Calculated properties

[harmonic transition-state theory on rev-vdW-DF2] the reaction Ir(cod)(Cp)* → Ir(cyclo[CCH2CH2CHCHCH2CH2CH])(Cp)* + H* on Ir(211) precovered with 5.5 H per nm², 1.82 nm² cell, cod: 1,5-cyclooctadiene (remark: this method missed its lab check on clean surfaces' barriers; an adsorbate's ring lies on the surface, and has nearly left its metal; the barrier may be far too high, as the path may not begin at the reactant's lowest pose; may be too fast, as any rise to the separated fragments isn't counted): log10 of the forward rate constant in s⁻¹ at 200 °C = 8.2, log10 of the forward rate constant in s⁻¹ at 300 °C = 8.9, log10 of the forward rate constant in s⁻¹ at 400 °C = 9.5
[harmonic transition-state theory on r²SCAN+rVV10//rev-vdW-DF2] elementary step SiCH₃(ads) + H(ads) → CH₄(ads) + Si(ads) on Pt(111) (remark: the same calculation in rev-vdW-DF2 missed its lab check on barriers): common logarithm of the rate constant of the forward reaction in s⁻¹ per site, at 200 °C and unit coverages = -11.7, common logarithm of the rate constant of the forward reaction in s⁻¹ per site, at 300 °C and unit coverages = -7.4, common logarithm of the rate constant of the forward reaction in s⁻¹ per site, at 400 °C and unit coverages = -4.4, log10(k_rev/s⁻¹) at 300 °C, per site at unit coverages = 0.4
[harmonic transition-state theory on optB88-vdW//rev-vdW-DF2] CH₃CH₂CH₂N(CH₃)CH₃* → CH₃CHCH₂N(CH₃)CH₃* + H* on the Al-terminated Ni₂Al₃(101̄1) surface (remark: the same calculation in rev-vdW-DF2 missed its lab check on barriers): log10 of the forward rate constant in s⁻¹ at 200 °C = 3.1, log10 of the forward rate constant in s⁻¹ at 300 °C = 4.6, log10 of the forward rate constant in s⁻¹ at 400 °C = 5.8, log10(k_rev/s⁻¹) at 300 °C, per site at unit coverages = -2.0, log10 of the reactive sticking coefficient at 300 °C = -3.1
[harmonic transition-state theory on rev-vdW-DF2] Mo(PF₂)(PF₃)₃* dissociation into Mo(PF₂)(PF₃)₂* and PF₃* on Mo(110) (remark: this method missed its lab check on barriers; no saddle, as the path falls straight to the products): log10 of the forward rate constant in s⁻¹ at 200 °C = 11.3, log10 of the forward rate constant in s⁻¹ at 300 °C = 11.7, log10 of the forward rate constant in s⁻¹ at 400 °C = 12.0, log10(k_rev/s⁻¹) at 300 °C, per site at unit coverages = 8.3
[harmonic transition-state theory on optB88-vdW//rev-vdW-DF2] N loss from adsorbed N₂O to give NO* and N* on Ru(0001) after preadsorption of 1.9 C5H5 per nm², simulation cell of 1.59 nm² in the surface plane (remark: the same calculation in rev-vdW-DF2 missed its lab check on clean surfaces' barriers): log10 of the forward rate constant in s⁻¹ at 200 °C = 11.6, log10 of the forward rate constant in s⁻¹ at 300 °C = 11.8, log10 of the forward rate constant in s⁻¹ at 400 °C = 12.0, log10(k_rev/s⁻¹) at 300 °C, per site at unit coverages = -5.9, log10 of the reactive sticking probability at 300 °C, assuming no blocking by the layer = 0.0
[harmonic transition-state theory on optB88-vdW//rev-vdW-DF2] the reaction Ni(CH2CHCH2)(Cp)* + H* → Ni(Cp)* + CH3CHCH2* on Ni(111) (remark: the same calculation in rev-vdW-DF2 missed its lab check on barriers; the program warned about an electronic state; the path may rise further; only an estimate, as no saddle converged): common logarithm of the rate constant of the forward reaction in s⁻¹ per site, at 200 °C and unit coverages = 3.7, common logarithm of the rate constant of the forward reaction in s⁻¹ per site, at 300 °C and unit coverages = 5.2, common logarithm of the rate constant of the forward reaction in s⁻¹ per site, at 400 °C and unit coverages = 6.3, log10(k_rev/s⁻¹) at 300 °C, per site at unit coverages = -5.9
[harmonic transition-state theory on RPBE//rev-vdW-DF2] the reaction HCOOH* → CHOH* + O* on Rh(211) precovered with 9.4 CO per nm², 1.07 nm² cell (remark: the barrier may be too high, as the path starts above the reactants' lowest state; the reactant is unbound in this method, so this means little): log10 of the forward rate constant in s⁻¹ at 200 °C = -16.9, log10 of the forward rate constant in s⁻¹ at 300 °C = -11.9, log10 of the forward rate constant in s⁻¹ at 400 °C = -8.4
[harmonic transition-state theory on rev-vdW-DF2] the reaction CH2CCH2* → CH2CCH* + H* on Hf/N-terminated HfN(100) (remark: this method missed its lab check on barriers): log10 of the forward rate constant in s⁻¹ at 200 °C = 2.8, log10 of the forward rate constant in s⁻¹ at 300 °C = 4.7, log10 of the forward rate constant in s⁻¹ at 400 °C = 6.1, log10(k_rev/s⁻¹) at 300 °C, per site at unit coverages = 4.4, log10 of the reactive sticking coefficient at 300 °C = 0.0
[harmonic transition-state theory on rev-vdW-DF2] CHCHCCHC(ads) → CHCCHC(ads) + CH(ads) on HfSi(210) (Si termination, cell axes b < c < a) (remark: this method missed its lab check on barriers): log10 of the forward rate constant in s⁻¹ at 200 °C = -2.9, log10 of the forward rate constant in s⁻¹ at 300 °C = 0.0, log10 of the forward rate constant in s⁻¹ at 400 °C = 2.0, log10(k_rev/s⁻¹) at 300 °C, per site at unit coverages = 5.1
[harmonic transition-state theory on optB88-vdW//rev-vdW-DF2] surface reaction N(CH₃)₂_ads → CH₃NCH₂_ads + H_ads on RuAl(110), Al/Ru termination (remark: the same calculation in rev-vdW-DF2 missed its lab check on barriers): log10 of the forward rate constant in s⁻¹ at 200 °C = 10.0, log10 of the forward rate constant in s⁻¹ at 300 °C = 10.5, log10 of the forward rate constant in s⁻¹ at 400 °C = 10.9, log10(k_rev/s⁻¹) at 300 °C, per site at unit coverages = 4.6
[harmonic transition-state theory on rev-vdW-DF2] the reaction CH3NCH2CH(CH3)O* → CH3CHCH2NCH3* + O* on Al/Cu-terminated θ-CuAl2(101) (remark: this method missed its lab check on barriers): log10 of the forward rate constant in s⁻¹ at 200 °C = 4.6, log10 of the forward rate constant in s⁻¹ at 300 °C = 6.2, log10 of the forward rate constant in s⁻¹ at 400 °C = 7.3
[harmonic transition-state theory on RPBE//rev-vdW-DF2] TiF₄* dissociation to TiF₃* and F* on N(CH₃)₂-precovered (3.7 nm⁻²), Si-terminated C54-TiSi₂(111), simulation cell of 1.36 nm² in the surface plane (remark: the saddle has no imaginary mode on a rigid slab; the surface itself rearranges; the layer rearranges into a higher form than its reference, and a lower one may exist; may be too fast, as any rise to the separated fragments isn't counted): log10 of the forward rate constant in s⁻¹ at 200 °C = -5.6, log10 of the forward rate constant in s⁻¹ at 300 °C = -2.8, log10 of the forward rate constant in s⁻¹ at 400 °C = -0.9, log10 of the reactive sticking probability at 300 °C, assuming no blocking by the layer = -17.8
[harmonic transition-state theory on r²SCAN+rVV10//rev-vdW-DF2] SiCl₂CH₃(ads) → SiClCH₃(ads) + Cl(ads) on tetragonal MoSi₂(110) (Mo/Si termination) (remark: the same calculation in rev-vdW-DF2 missed its lab check on barriers): log10 of the forward rate constant in s⁻¹ at 200 °C = 12.6, log10 of the forward rate constant in s⁻¹ at 300 °C = 12.7, log10 of the forward rate constant in s⁻¹ at 400 °C = 12.8, log10(k_rev/s⁻¹) at 300 °C, per site at unit coverages = 9.1
[harmonic transition-state theory on optB88-vdW//rev-vdW-DF2] the reaction SiH4* + F* → SiH3* + HF* on Si-terminated Mo3Si(110) precovered with 17.7 F per nm², 1.35 nm² cell (remark: the same calculation in rev-vdW-DF2 missed its lab check on clean surfaces' barriers; the surface itself rearranges; it may split as it lands; the layer rearranges into a higher form than its reference, and a lower one may exist; only an estimate, as no saddle converged): common logarithm of the rate constant of the forward reaction in s⁻¹ per site, at 200 °C and unit coverages = -16.8, common logarithm of the rate constant of the forward reaction in s⁻¹ per site, at 300 °C and unit coverages = -11.8, common logarithm of the rate constant of the forward reaction in s⁻¹ per site, at 400 °C and unit coverages = -8.2
[harmonic transition-state theory on r²SCAN+rVV10//rev-vdW-DF2] dissociation of adsorbed HCHO into HCO* and H* on Al-terminated ZrAl₃(110) (D0₂₃ structure) (remark: the same calculation in rev-vdW-DF2 missed its lab check on barriers): log10 of the forward rate constant in s⁻¹ at 200 °C = 2.2, log10 of the forward rate constant in s⁻¹ at 300 °C = 4.1, log10 of the forward rate constant in s⁻¹ at 400 °C = 5.4, log10(k_rev/s⁻¹) at 300 °C, per site at unit coverages = 7.2, log10 of the reactive sticking coefficient at 300 °C = 0.0
[harmonic transition-state theory on rev-vdW-DF2] SiCl₂N(C(CH₃)(NCH(CH₃)₂))(CH(CH₃)₂)(a) → SiClN(C(CH₃)(NCH(CH₃)₂))(CH(CH₃)₂)(a) + Cl(a) over NiSi(010) (Ni/Si-terminated, axes b < a < c) (remark: this method missed its lab check on barriers): log10 of the forward rate constant in s⁻¹ at 200 °C = 10.7, log10 of the forward rate constant in s⁻¹ at 300 °C = 11.1, log10 of the forward rate constant in s⁻¹ at 400 °C = 11.3, log10(k_rev/s⁻¹) at 300 °C, per site at unit coverages = 7.5
[harmonic transition-state theory on rev-vdW-DF2] CH₂CCH₂* → CH₂CCH* + H*, Al/Cu-terminated η2-CuAl(001), axes b < c < a (remark: this method missed its lab check on barriers): log10 of the forward rate constant in s⁻¹ at 200 °C = -2.9, log10 of the forward rate constant in s⁻¹ at 300 °C = -0.1, log10 of the forward rate constant in s⁻¹ at 400 °C = 1.9, log10(k_rev/s⁻¹) at 300 °C, per site at unit coverages = 5.9, log10 of the reactive sticking coefficient at 300 °C = 0.0
[harmonic transition-state theory on RPBE//rev-vdW-DF2] SiH₃N(CH₃)₂* → N(CH₃)₂* + SiH₃* on NbSi₂(101̄2) with Si termination and a CH₃ precoverage of 7.8 per nm², simulation cell of 1.53 nm² in the surface plane (remark: the surface itself rearranges; the saddle has no imaginary mode on a rigid slab; the layer rearranges into a higher form than its reference, and a lower one may exist; may include a further rebuilding of the surface; may be too fast, as any rise to the separated fragments isn't counted): log10 of the forward rate constant in s⁻¹ at 200 °C = -19.6, log10 of the forward rate constant in s⁻¹ at 300 °C = -14.6, log10 of the forward rate constant in s⁻¹ at 400 °C = -11.1
[harmonic transition-state theory on optB88-vdW//rev-vdW-DF2] the reaction Ni(Me-amd)2* + H* → Ni(Me-amd)* + HMe-amd* on Al/Ni-terminated NiAl(110) precovered with 11.0 H per nm², 1.64 nm² cell, HMe-amd: N,N'-dimethylacetamidine, Me-amd: N,N'-dimethylacetamidinate (remark: the same calculation in rev-vdW-DF2 missed its lab check on clean surfaces' barriers; the barrier may be far too high, as the path may not begin at the reactant's lowest pose; the surface itself rearranges; the layer rearranges into a higher form than its reference, and a lower one may exist; the path's real top is probably higher; the barrier may be too low, as DFT didn't follow the whole path; a lower path may have been missed; only an estimate, as no saddle converged; may be too fast, as any rise to the separated fragments isn't counted): common logarithm of the rate constant of the forward reaction in s⁻¹ per site, at 200 °C and unit coverages = -13.2, common logarithm of the rate constant of the forward reaction in s⁻¹ per site, at 300 °C and unit coverages = -8.5, common logarithm of the rate constant of the forward reaction in s⁻¹ per site, at 400 °C and unit coverages = -5.2
[harmonic transition-state theory on optB88-vdW//rev-vdW-DF2] the reaction SiIN(C(CH3)(NCH3))(CH3)* → SiN(C(CH3)(NCH3))(CH3)* + I* on Co/Si-terminated CoSi2(110) (remark: the same calculation in rev-vdW-DF2 missed its lab check on barriers; the barrier may be too low, as DFT didn't follow the whole path): log10 of the forward rate constant in s⁻¹ at 200 °C = 8.7, log10 of the forward rate constant in s⁻¹ at 300 °C = 9.3, log10 of the forward rate constant in s⁻¹ at 400 °C = 9.8, log10(k_rev/s⁻¹) at 300 °C, per site at unit coverages = 4.0
[harmonic transition-state theory on RPBE//rev-vdW-DF2] dissociation of adsorbed SiBrCH₃ into adsorbed CH₃ and SiBr on Si-terminated ZrSi₂(021) (lattice parameters c < a < b): log10 of the forward rate constant in s⁻¹ at 200 °C = -2.3, log10 of the forward rate constant in s⁻¹ at 300 °C = 0.3, log10 of the forward rate constant in s⁻¹ at 400 °C = 2.1, log10(k_rev/s⁻¹) at 300 °C, per site at unit coverages = -4.1
[harmonic transition-state theory on r²SCAN+rVV10//rev-vdW-DF2] elementary step WF₆* → WF₅* + F* on the Si termination of tetragonal WSi₂(112) at 4.8 nm⁻² I precoverage, simulation cell of 1.24 nm² in the surface plane (remark: the same calculation in rev-vdW-DF2 missed its lab check on clean surfaces' barriers; the surface itself rearranges; the layer rearranges into a higher form than its reference, and a lower one may exist; the barrier may be far too high, as the top wasn't joined to the reactant; no saddle, as the path falls straight to the products; may be too fast, as any rise to the separated fragments isn't counted): log10 of the forward rate constant in s⁻¹ at 200 °C = 5.0, log10 of the forward rate constant in s⁻¹ at 300 °C = 6.2, log10 of the forward rate constant in s⁻¹ at 400 °C = 7.0, log10 of the reactive sticking probability at 300 °C, assuming no blocking by the layer = -7.1
[harmonic transition-state theory on RPBE//rev-vdW-DF2] the reaction SiH3CH3* → SiH2CH3* + H* on Co/Si-terminated CoSi(100) precovered with 8.5 Cl per nm², 1.17 nm² cell (remark: the surface itself rearranges; the reactant is unbound in this method, so this means little): log10 of the forward rate constant in s⁻¹ at 200 °C = -9.1, log10 of the forward rate constant in s⁻¹ at 300 °C = -5.7, log10 of the forward rate constant in s⁻¹ at 400 °C = -3.4
[harmonic transition-state theory on optB88-vdW//rev-vdW-DF2] the reaction NiCp(NO)* → Ni(cyclo[CCHCHCHCH])(NO)* + H* on Si-terminated NiSi2(111) precovered with 5.2 CH3 per nm², 1.15 nm² cell (remark: the same calculation in rev-vdW-DF2 missed its lab check on clean surfaces' barriers; may be too fast, as any rise to the separated fragments isn't counted): log10 of the forward rate constant in s⁻¹ at 200 °C = -0.6, log10 of the forward rate constant in s⁻¹ at 300 °C = 2.1, log10 of the forward rate constant in s⁻¹ at 400 °C = 4.0, log10 of the reactive sticking probability at 300 °C, assuming no blocking by the layer = -5.3
[harmonic transition-state theory on RPBE//rev-vdW-DF2] the reaction Mo(NH)(PF3)4* → Mo(NH)(PF3)3* + PF3* on Mo/N-terminated β-Mo2N(001) (remark: a bond is so stretched that an adsorbate may be little more than its pieces; further bonds break past the saddle): log10 of the forward rate constant in s⁻¹ at 200 °C = 10.8, log10 of the forward rate constant in s⁻¹ at 300 °C = 11.1, log10 of the forward rate constant in s⁻¹ at 400 °C = 11.4
[harmonic transition-state theory on RPBE//rev-vdW-DF2] reaction ScBr* → Sc* + Br* on Sc/Si-terminated ScSi(010) (axes c < a < b): log10 of the forward rate constant in s⁻¹ at 200 °C = 6.1, log10 of the forward rate constant in s⁻¹ at 300 °C = 7.2, log10 of the forward rate constant in s⁻¹ at 400 °C = 8.0, log10(k_rev/s⁻¹) at 300 °C, per site at unit coverages = 11.3
[harmonic transition-state theory on rev-vdW-DF2] reaction Al(CH3)* → Al* + CH3* on Al-terminated γ-TiAl(110) precovered with 15.3 Al per nm², simulation cell of 1.37 nm² in the surface plane (remark: this method missed its lab check on clean surfaces' barriers): log10 of the forward rate constant in s⁻¹ at 200 °C = 5.3, log10 of the forward rate constant in s⁻¹ at 300 °C = 6.6, log10 of the forward rate constant in s⁻¹ at 400 °C = 7.5, log10(k_rev/s⁻¹) at 300 °C, per site at unit coverages = 6.3
[harmonic transition-state theory on RPBE//rev-vdW-DF2] elementary step SiBr(ads) + H(ads) → HBr(ads) + Si(ads) on W(110) (remark: only an estimate, as no saddle converged): common logarithm of the rate constant of the forward reaction in s⁻¹ per site, at 200 °C and unit coverages = -9.7, common logarithm of the rate constant of the forward reaction in s⁻¹ per site, at 300 °C and unit coverages = -5.6, common logarithm of the rate constant of the forward reaction in s⁻¹ per site, at 400 °C and unit coverages = -2.7, log10(k_rev/s⁻¹) at 300 °C, per site at unit coverages = 9.5
[harmonic transition-state theory on RPBE//rev-vdW-DF2] reaction Cu(Cp)* + O* → Cu(cyclo[CCHCHCHCH])* + OH* on Cu(111): common logarithm of the rate constant of the forward reaction in s⁻¹ per site, at 200 °C and unit coverages = -1.6, common logarithm of the rate constant of the forward reaction in s⁻¹ per site, at 300 °C and unit coverages = 0.9, common logarithm of the rate constant of the forward reaction in s⁻¹ per site, at 400 °C and unit coverages = 2.6